Relaxed structures from a DFT study of these cases:
- perovskite CaTiO3 with 4 Bi for Ca and 4 Sc for Ti in 8 formula units; one quasi-random cell, stress-free
- perovskite BiScO3; stress-free

They can include metastable forms, forms that only their symmetry keeps from distorting, and reference structures, such as a clean host or a free molecule. Many lattices were held, and may come from another functional. Learned potentials proposed many of the starting structures, and made any amorphous part.

A crystal, started in the perovskite structure (BiCaScTiO6), loosely relaxed in PBEsol with the lattice free:
{"group": "Cc", "cell": {"a": 11.278, "b": 11.11, "c": 7.895, "beta": 91.17}, "sites": [["Bi", "4a", 0.0265, 0.4942, 0.4748], ["Bi", "4a", 0.2872, 0.2497, 0.9822], ["Ca", "4a", 0.0346, 0.0049, 0.4782], ["Ca", "4a", 0.2733, 0.2419, 0.4697], ["O", "4a", 0.0873, 0.3941, 0.2211], ["O", "4a", 0.105, 0.0932, 0.7297], ["O", "4a", 0.1338, 0.3631, 0.8302], ["O", "4a", 0.1369, 0.1449, 0.2848], ["O", "4a", 0.2208, 0.4438, 0.5082], ["O", "4a", 0.2449, 0.0221, 0.0027], ["O", "4a", 0.3446, 0.1491, 0.7261], ["O", "4a", 0.3484, 0.3526, 0.2158], ["O", "4a", 0.3808, 0.1067, 0.2844], ["O", "4a", 0.389, 0.3845, 0.8232], ["O", "4a", 0.4785, 0.2994, 0.5163], ["O", "4a", 0.4932, 0.2163, 0.9979], ["Sc", "4a", 0.0057, 0.2431, 0.7558], ["Sc", "4a", 0.2535, 0.4981, 0.7526], ["Ti", "4a", 0.0089, 0.2407, 0.2399], ["Ti", "4a", 0.2578, 0.0057, 0.7345]]}

A crystal, started in the perovskite structure (4 Bi, 4 Ca, 24 O, 4 Sc and 4 Ti atoms), loosely relaxed in PBEsol with the lattice free:
40
Lattice="7.8964 0.0571 -0.0248 0.0571 7.8599 -0.0149 -0.0248 -0.0149 7.876" pbc="T T T"
O 1.737 1.763 0.019
O 6.093 2.449 0.031
O 5.695 0.097 1.371
O 3.901 5.446 1.604
Ti 2.031 1.986 1.839
O 3.88 2.24 1.796
O 1.459 3.879 1.811
Sc 1.939 6.014 1.823
Sc 5.94 6.017 1.912
O 7.838 1.666 2.026
Ti 6.032 1.975 2.003
O 2.165 0.103 2.298
O 6.111 3.878 2.432
O 7.866 6.168 2.511
Bi 4.1 4.216 3.665
O 5.767 1.417 3.805
Bi 0.306 4.241 3.753
Ca 0.211 0.195 3.919
O 5.161 6.18 3.876
Ca 3.75 0.244 3.963
O 2.016 2.203 3.957
O 2.22 5.53 3.98
O 7.876 5.995 5.362
O 5.514 3.96 5.533
O 1.986 7.82 5.539
O 0.02 1.801 5.836
Sc 5.913 1.988 5.757
Ti 1.899 2.12 5.831
Sc 5.911 5.971 5.8
Ti 1.865 6.047 5.976
O 3.803 1.75 6.073
O 1.828 3.932 6.18
O 3.778 6.002 6.449
O 5.873 7.888 6.431
Bi 3.999 0.143 7.68
Bi 4.324 4.022 7.699
Ca 7.741 0.36 7.803
Ca 0.084 3.858 7.8
O 6.129 5.333 7.83
O 1.293 6.212 7.77

A crystal, started in the perovskite structure (BiCaScTiO6), relaxed in PBEsol with the lattice free:
{"group": "Cc", "cell": {"a": 11.218, "b": 11.079, "c": 7.922, "beta": 90.93}, "sites": [["Bi", "4a", 0.0224, 0.498, 0.4624], ["Bi", "4a", 0.272, 0.2486, 0.4504], ["Ca", "4a", 0.0279, 0.0003, 0.9747], ["Ca", "4a", 0.2749, 0.24, 0.9824], ["O", "4a", 0.0843, 0.3997, 0.2191], ["O", "4a", 0.0988, 0.0898, 0.7258], ["O", "4a", 0.1351, 0.3585, 0.8301], ["O", "4a", 0.1378, 0.1503, 0.2536], ["O", "4a", 0.2259, 0.4483, 0.5018], ["O", "4a", 0.2399, 0.0228, 0.9939], ["O", "4a", 0.3387, 0.3447, 0.22], ["O", "4a", 0.3437, 0.1461, 0.7271], ["O", "4a", 0.3795, 0.1064, 0.2765], ["O", "4a", 0.3944, 0.3879, 0.8093], ["O", "4a", 0.4691, 0.292, 0.5059], ["O", "4a", 0.4996, 0.2182, 0.9887], ["Sc", "4a", 0.0061, 0.2457, 0.7395], ["Sc", "4a", 0.2538, 0.4929, 0.7488], ["Ti", "4a", 0.0002, 0.2417, 0.2427], ["Ti", "4a", 0.2525, 0.0092, 0.7251]]}

A crystal, started in the perovskite structure (BiCaScTiO6), relaxed in r2SCAN+rVV10 with the lattice free:
{"group": "Cc", "cell": {"a": 11.19, "b": 11.101, "c": 7.917, "beta": 90.66}, "sites": [["Bi", "4a", 0.0225, 0.4988, 0.4605], ["Bi", "4a", 0.27, 0.2478, 0.4473], ["Ca", "4a", 0.0224, 0.005, 0.9887], ["Ca", "4a", 0.2694, 0.2354, 0.9901], ["O", "4a", 0.0061, 0.2778, 0.4868], ["O", "4a", 0.0846, 0.4021, 0.2179], ["O", "4a", 0.0979, 0.0888, 0.7357], ["O", "4a", 0.136, 0.3586, 0.8327], ["O", "4a", 0.1413, 0.1558, 0.2342], ["O", "4a", 0.2275, 0.4467, 0.5009], ["O", "4a", 0.2389, 0.0132, 0.9931], ["O", "4a", 0.3393, 0.3449, 0.2185], ["O", "4a", 0.3428, 0.1474, 0.7353], ["O", "4a", 0.3806, 0.1058, 0.2683], ["O", "4a", 0.3998, 0.3922, 0.8042], ["O", "4a", 0.4648, 0.2866, 0.5043], ["Sc", "4a", 0.0066, 0.2458, 0.7396], ["Sc", "4a", 0.2545, 0.4927, 0.748], ["Ti", "4a", 0.2521, 0.0106, 0.7283], ["Ti", "4a", 0.4996, 0.258, 0.7435]]}

A crystal, started in the perovskite structure (BiCaScTiO6), relaxed in LDA with the lattice free:
{"group": "Cc", "cell": {"a": 11.055, "b": 10.973, "c": 7.836, "beta": 90.52}, "sites": [["Bi", "4a", 0.0209, 0.4986, 0.4645], ["Bi", "4a", 0.2677, 0.2472, 0.4488], ["Ca", "4a", 0.024, 0.0044, 0.985], ["Ca", "4a", 0.2718, 0.2367, 0.9886], ["O", "4a", 0.0061, 0.279, 0.4875], ["O", "4a", 0.0847, 0.4016, 0.2184], ["O", "4a", 0.097, 0.0876, 0.7324], ["O", "4a", 0.1366, 0.3575, 0.8344], ["O", "4a", 0.1422, 0.1543, 0.2353], ["O", "4a", 0.2261, 0.4464, 0.5023], ["O", "4a", 0.2394, 0.0147, 0.9902], ["O", "4a", 0.3388, 0.3447, 0.2184], ["O", "4a", 0.3434, 0.1485, 0.7322], ["O", "4a", 0.3818, 0.1054, 0.2674], ["O", "4a", 0.3987, 0.3911, 0.809], ["O", "4a", 0.4652, 0.2892, 0.5043], ["Sc", "4a", 0.0065, 0.2456, 0.7404], ["Sc", "4a", 0.2543, 0.4926, 0.7496], ["Ti", "4a", 0.2521, 0.0096, 0.7275], ["Ti", "4a", 0.4993, 0.2578, 0.7418]]}
